Simulation summary

| crystal | symmetry | system | method | remark | result |
|---|---|---|---|---|---|
| amorphous In-Ga-Zn-O (In:Ga:Zn = 1:1:2) | - | O vacancy holding one H (charge 0; with one electron trapped on metals) | r2SCAN meta-GGA | not checked against measurements; a learned potential made the glass; such forms are almost never the stable ones; some sites may ionize in a larger cell; some sites have a separate and much higher structure than the next lower charge's | standard deviation of the full EPR spectrum due to In, Ga and H hyperfine coupling, averaged over 22 sites 276.7 mT; square root of the second central moment of the full In, Ga and H EPR hyperfine pattern, minimum over 22 sites 24.1 mT; maximum standard deviation of the full EPR spectrum due to In, Ga and H hyperfine coupling among 22 sites 600.1 mT; 1σ spread of ΔB$_{rms}$ for the full ESR pattern from In, Ga and H hyperfine splittings (22 sites) 201.5 mT |
| a-InGaZnO$_4$ functionalized with OH at 6.9 groups/nm² | - | Si atom (in C4H11O3Si; bonded to 3 O, and to O of the surface) of the adsorbed product of the step O-Si(OEt)3* + H2O → O-Si(OH)(OEt)2* + EtOH (earlier: Si(OEt)4 binds at O-H and loses OEt as EtOH), areal coverage of 0.86 per square nanometer | r2SCAN ΔSCF on r2SCAN+rVV10 geometries | its lab check passed, but had no case like this; one small patch, and a learned potential made the glass; the surface is metastable, as it has a lower form; the product may have lower forms | BE(Si 2p3/2) relative to E$_{vac}$ of the surface prior to adsorption (single-line experimental calibration) 106.44 eV |
| reconstructed m-HfO$_2$(001) (initially bare) with 8.5 O→S substitutions per nm² | - | recoil ejection of HfS4 from the surface, E$_{kick}$ = 17.59 eV away from the surface along its normal, on HfS$_4$ as a whole incl. bridging ligands, single run, 2 Hf-O and 7 S-Hf anchoring bonds, Hf 1.38 Å below the topmost atom, 1.06 nm² cell, 0 K, fragment tracked as kicked atoms with attached ligands, dissociated ones removed | r2SCAN molecular dynamics | - | rise of the departing fragment at a time of 16.07 fs 0.52 Å; rise of the departing fragment at a time of 35.16 fs 1.04 Å; rise of the departing fragment at a time of 57.25 fs 1.52 Å; rise of the departing fragment at a time of 86.79 fs 2.03 Å; rise of the departing fragment at a time of 119.79 fs 2.52 Å; rise of the departing fragment at a time of 140.79 fs 3.01 Å |
| wurtzite AlN | P63mc | P on Al's site, net spin 0 μB at charge +2 and 1 μB at charge +1 | HISS | one charge is never the lowest (negative U); such barriers missed their lab check, and real ones can be far lower | classical activation energy for hole capture at charge +1, from the CC diagram 1.69 eV |
| amorphous In-Ga oxide (In:Ga = 1:2) | - | Ga atom (bonded to 5 O at 1.89 to 2.05 Å), defect-free, quenched sample 5 | r2SCAN with semicore states | such values missed their lab check; a learned potential made the glass; the sign means little, as η is near 1 | ⁷¹Ga QCC (C_Q) 20.7 MHz |
| freestanding ZrO$_2$ membrane with (001) faces and 6 cation layers, derived from the polar oIII polymorph (Pca2_1) | - | polar axis c, 1×2 cell, 2 OH⁻ on the positive face and 2 H⁺ on the negative face, doped with 1 La for Zr plus 1 interstitial H per 53 Å² cell, dopants in the outermost cation layer at the negative face | LDA on r2SCAN+rVV10 geometries | not checked against measurements | doping reaction energy (reactants: H$_2$O and hexagonal La$_2$O$_3$, by-product: monoclinic ZrO$_2$) -2.301 eV per La |
| MoS$_2$ | - | Mo primary knock-on atom (PKA), 2H, atom with 6 S neighbours, 150-atom supercell, 0 K, lattice constants from r2SCAN+rVV10, PKA direction ≈3° from [10-10], 65° from the direction to a bonded neighbour, path passing 1.4 Å from the Mo atom 2.8 Å along it, one MD run with a 51.4 eV PKA | r2SCAN molecular dynamics | - | PKA displacement magnitude Δr(t = 6.73 fs) 0.67 Å; PKA displacement magnitude Δr(t = 9.07 fs) 0.90 Å; PKA displacement magnitude Δr(t = 13.93 fs) 1.34 Å; PKA displacement magnitude Δr(t = 20.56 fs) 1.90 Å; PKA displacement magnitude Δr(t = 30.67 fs) 2.55 Å; PKA displacement magnitude Δr(t = 46.7 fs) 3.29 Å |
| OsAl | Pm-3m | cadmium diffusion via vacancies, on the Al sublattice, in a pair with one Al vacancy | PBEsol on r2SCAN geometries | not checked against measurements; an upper bound; activation energies built on it missed their lab check | E$_m$ (3D) 4.03 eV; highest transition-state energy among the impurity hops, referenced to the ground-state impurity–vacancy complex 3.96 eV |
| a free-standing (110) film of 10 cation layers cut from zinc blende (F-43m) ZnO | - | indexed on a 4.5 × 4.5 × 4.5 Å cell, 2×2 cell, with 6 H2O taken up on each face per 58 Å² cell | r2SCAN+rVV10 | not checked against measurements | surface stress f$_{xx}$ (x along the 6.43 Å cell edge, tensile > 0) 1.19 N/m; surface stress σ$_s$ perpendicular to the 6.43 Å cell vector (negative if compressive) 0.03 N/m; absolute off-diagonal component of the surface stress tensor, with one axis along the 6.43 Å cell edge 0.48 N/m |
| reaction of the HF$_2$⁻ anion with GeH$_2$(SiH$_3$)–SiH$_3$ (model compound for SiGe) that cleaves the Ge–Si linkage in water | - | 1 M etchant, +4 explicit H2O, direct reaction, no adduct formed | ωB97M-V/C-PCM//B3LYP-D4 | this method missed its lab check; ωB97M-V's barriers for Ge and SiGe are far above those from measured etch rates | ΔG‡ at 25 °C (maximum rise in G from the reactants or any prior minimum) 157.9 kJ/mol; log10(k$_{Eyring}$/s⁻¹) per bond at 25 °C with 1 mol/L etchant -14.9 |
| diamond cubic Si | Fd-3m | oxygen–fluorine defect pair ($\mathrm{O_{i}}$–$\mathrm{F_{i}}$), spin magnetic moments of 1 and 0 μB in charge states 0 and -1, respectively, metastable in charge state 0 | HSE06 hybrid DFT | one charge is never the lowest (negative U) | generalized coordinate change ΔQ, charge states 0/-1 2.00 amu^½ Å; ΔR$_{max}$ between charge states 0 and -1 0.22 Å |
| homogeneous gas-phase protolytic reaction between Sc(NH$_2$)Cl$_2$ and NH$_3$ producing Sc(NH$_2$)$_2$Cl and HCl | - | - | ωB97X-D3(BJ) | - | reacting Sc-Cl bond length in reactant 1 2.30 Å; Mayer bond order of the reacting Sc-Cl bond in the first reactant 1.01; Hirshfeld charge of Sc in the first reactant 0.72 e; internuclear distance of the reacting H–N bond in the second reactant 1.01 Å; second-reactant Mayer bond order for the H–N bond that undergoes reaction 1.00 |